First-principles data

a pair of neutral Al and Rh atoms in vacuum (minimum-energy electronic state among those found) was studied in scalar-relativistic r2SCAN, where its highest occupied molecular orbital (HOMO) energy at r = 1.8 Å equals -3.72 eV and its highest occupied molecular orbital (HOMO) energy at r = 2 Å equals -3.69 eV.